F6K2Pd (No. 164), holes / HSE06 + SOC (remark: The holes are so heavy that they may hop rather than move in bands, which the calculation assumes) / S (600 K, doping 1e+18 cm⁻³) 837 μV K⁻¹ / S (600 K, doping 1e+19 cm⁻³) 639 μV K⁻¹ / S (600 K, doping 1e+20 cm⁻³) 440 μV K⁻¹ / S (600 K, doping 1e+21 cm⁻³) 240 μV K⁻¹
AgGaSSe (No. 24), electron carriers / HSE06 + SOC / S (600 K, doping 1e+18 cm⁻³) -350 μV K⁻¹ / S (600 K, doping 1e+19 cm⁻³) -167 μV K⁻¹ / S (600 K, doping 1e+20 cm⁻³) -52 μV K⁻¹
O20SnTi9 (No. 12), electron carriers / HSE06 + SOC / S (600 K, doping 1e+18 cm⁻³) -788 μV K⁻¹ / S (600 K, doping 1e+19 cm⁻³) -589 μV K⁻¹ / S (600 K, doping 1e+20 cm⁻³) -391 μV K⁻¹ / S (600 K, doping 1e+21 cm⁻³) -194 μV K⁻¹
Cl3La2N (No. 72), holes / HSE06 + SOC / S (600 K, doping 1e+18 cm⁻³) 760 μV K⁻¹ / S (600 K, doping 1e+19 cm⁻³) 562 μV K⁻¹ / S (600 K, doping 1e+20 cm⁻³) 366 μV K⁻¹ / S (600 K, doping 1e+21 cm⁻³) 187 μV K⁻¹
Cu2GeHgSe2Te2 (No. 5), electron carriers / HSE06 + SOC / S (600 K, doping 1e+18 cm⁻³) -310 μV K⁻¹ / S (600 K, doping 1e+19 cm⁻³) -194 μV K⁻¹ / S (600 K, doping 1e+20 cm⁻³) -94 μV K⁻¹
CdHg3S4 (No. 121), electron carriers / r2SCAN + SOC (remark: The undoped crystal's own electrons and holes change the coefficient by 10 μV/K or more up to 10¹⁸ per cm³ at 600 K and up to 10¹⁹ at 900 K, and the second set's often at heavier doping and lower temperature too. Those values hang on the gap, and on giving electrons and holes the same relaxation time. r2SCAN usually makes a gap too narrow. HSE06 gives these bands a gap of 0.82 eV) / S (600 K, doping 1e+18 cm⁻³) -142 μV K⁻¹ / S (600 K, doping 1e+19 cm⁻³) -90 μV K⁻¹
wurtzite-derived BeN2Si, holes / HSE06 + SOC / S (600 K, doping 1e+18 cm⁻³) 741 μV K⁻¹ / S (600 K, doping 1e+19 cm⁻³) 543 μV K⁻¹ / S (600 K, doping 1e+20 cm⁻³) 348 μV K⁻¹ / S (600 K, doping 1e+21 cm⁻³) 169 μV K⁻¹
MgO6Sc2Sn (No. 146), electron carriers / r2SCAN + SOC / S (600 K, doping 1e+18 cm⁻³) -516 μV K⁻¹ / S (600 K, doping 1e+19 cm⁻³) -319 μV K⁻¹ / S (600 K, doping 1e+20 cm⁻³) -142 μV K⁻¹ / S (600 K, doping 1e+21 cm⁻³) -38 μV K⁻¹
β-C2O4Zn, holes / HSE06 + SOC / S (600 K, doping 1e+18 cm⁻³) 762 μV K⁻¹ / S (600 K, doping 1e+19 cm⁻³) 564 μV K⁻¹ / S (600 K, doping 1e+20 cm⁻³) 366 μV K⁻¹ / S (600 K, doping 1e+21 cm⁻³) 171 μV K⁻¹
CaSe5Sn4 (No. 71), holes / HSE06 + SOC / S (600 K, doping 1e+18 cm⁻³) 158 μV K⁻¹ / S (600 K, doping 1e+19 cm⁻³) 206 μV K⁻¹ / S (600 K, doping 1e+20 cm⁻³) 109 μV K⁻¹
HoAs (Fm-3m), electrons / DFT-HSE06 / S (600 K, doping 1e+18 cm⁻³) -10 μV K⁻¹ / S (600 K, doping 1e+19 cm⁻³) -11 μV K⁻¹ / S (600 K, doping 1e+20 cm⁻³) -13 μV K⁻¹ / S (600 K, doping 1e+21 cm⁻³) -25 μV K⁻¹
Cu2HgSiSe4 (I-42m), electrons / HSE06 + SOC / S (600 K, doping 1e+18 cm⁻³) -315 μV K⁻¹ / S (600 K, doping 1e+19 cm⁻³) -143 μV K⁻¹ / S (600 K, doping 1e+20 cm⁻³) -76 μV K⁻¹
ZrNiSi (Pnma), electrons / HSE06 + SOC / S (600 K, doping 1e+18 cm⁻³) -35 μV K⁻¹ / S (600 K, doping 1e+19 cm⁻³) -36 μV K⁻¹ / S (600 K, doping 1e+20 cm⁻³) -43 μV K⁻¹ / S (600 K, doping 1e+21 cm⁻³) -73 μV K⁻¹
O12Re2Sr4Zn (No. 166), holes / r2SCAN + SOC / S (600 K, doping 1e+18 cm⁻³) 816 μV K⁻¹ / S (600 K, doping 1e+19 cm⁻³) 617 μV K⁻¹ / S (600 K, doping 1e+20 cm⁻³) 419 μV K⁻¹ / S (600 K, doping 1e+21 cm⁻³) 218 μV K⁻¹
O3SnSr (No. 74), electron carriers / HSE06 + SOC / S (600 K, doping 1e+18 cm⁻³) -435 μV K⁻¹ / S (600 K, doping 1e+19 cm⁻³) -242 μV K⁻¹ / S (600 K, doping 1e+20 cm⁻³) -86 μV K⁻¹
OSZn2 (No. 122), holes / r2SCAN + SOC / S (600 K, doping 1e+18 cm⁻³) 699 μV K⁻¹ / S (600 K, doping 1e+19 cm⁻³) 501 μV K⁻¹ / S (600 K, doping 1e+20 cm⁻³) 311 μV K⁻¹ / S (600 K, doping 1e+21 cm⁻³) 159 μV K⁻¹
GePtZr (No. 62), holes / r2SCAN + SOC (remark: The undoped crystal's own electrons and holes change the coefficient by 10 μV/K or more up to 10²⁰ per cm³ at 300 K, up to 10²¹ at 600 K and up to 10²¹ at 900 K, and the second set's often at heavier doping and lower temperature too. Those values, of which some even have their sign reversed, hang on the overlap, and on giving electrons and holes the same relaxation time. HSE06 gives these bands no gap) / S (600 K, doping 1e+18 cm⁻³) -21 μV K⁻¹ / S (600 K, doping 1e+19 cm⁻³) -19 μV K⁻¹ / S (600 K, doping 1e+20 cm⁻³) -1 μV K⁻¹ / S (600 K, doping 1e+21 cm⁻³) 76 μV K⁻¹
Al2H3O7P (No. 12), electron carriers / r2SCAN + SOC / S (600 K, doping 1e+18 cm⁻³) -492 μV K⁻¹ / S (600 K, doping 1e+19 cm⁻³) -296 μV K⁻¹ / S (600 K, doping 1e+20 cm⁻³) -122 μV K⁻¹
As3CuSn2 (No. 9), electron carriers / r2SCAN + SOC (remark: The undoped crystal's own electrons and holes change the coefficient by 10 μV/K or more up to 10¹⁹ per cm³ at 300 K, up to 10²⁰ at 600 K and up to 10²⁰ at 900 K, and the second set's often at heavier doping and lower temperature too. Those values hang on the overlap, and on giving electrons and holes the same relaxation time. r2SCAN can close a real gap) / S (600 K, doping 1e+18 cm⁻³) -70 μV K⁻¹ / S (600 K, doping 1e+19 cm⁻³) -90 μV K⁻¹ / S (600 K, doping 1e+20 cm⁻³) -137 μV K⁻¹ / S (600 K, doping 1e+21 cm⁻³) -48 μV K⁻¹
O2RbSm (No. 166), electron carriers / DFT-HSE06 / S (600 K, doping 1e+18 cm⁻³) -619 μV K⁻¹ / S (600 K, doping 1e+19 cm⁻³) -421 μV K⁻¹ / S (600 K, doping 1e+20 cm⁻³) -229 μV K⁻¹ / S (600 K, doping 1e+21 cm⁻³) -80 μV K⁻¹
AgBGe2O6 (No. 15), holes / HSE06 + SOC (remark: The holes are so heavy that they may hop rather than move in bands, which the calculation assumes) / S (600 K, doping 1e+18 cm⁻³) 839 μV K⁻¹ / S (600 K, doping 1e+19 cm⁻³) 640 μV K⁻¹ / S (600 K, doping 1e+20 cm⁻³) 442 μV K⁻¹ / S (600 K, doping 1e+21 cm⁻³) 241 μV K⁻¹
AgScP2Se6 (P-31c), holes / r2SCAN + SOC / S (600 K, doping 1e+18 cm⁻³) 756 μV K⁻¹ / S (600 K, doping 1e+19 cm⁻³) 558 μV K⁻¹ / S (600 K, doping 1e+20 cm⁻³) 360 μV K⁻¹ / S (600 K, doping 1e+21 cm⁻³) 167 μV K⁻¹
O5TaV (No. 85), electron carriers / HSE06 + SOC / S (600 K, doping 1e+18 cm⁻³) -657 μV K⁻¹ / S (600 K, doping 1e+19 cm⁻³) -459 μV K⁻¹ / S (600 K, doping 1e+20 cm⁻³) -265 μV K⁻¹ / S (600 K, doping 1e+21 cm⁻³) -91 μV K⁻¹
tetragonal CsN3, holes / r2SCAN + SOC (remark: The holes are so heavy that they may hop rather than move in bands, which the calculation assumes) / S (600 K, doping 1e+18 cm⁻³) 870 μV K⁻¹ / S (600 K, doping 1e+19 cm⁻³) 672 μV K⁻¹ / S (600 K, doping 1e+20 cm⁻³) 474 μV K⁻¹ / S (600 K, doping 1e+21 cm⁻³) 277 μV K⁻¹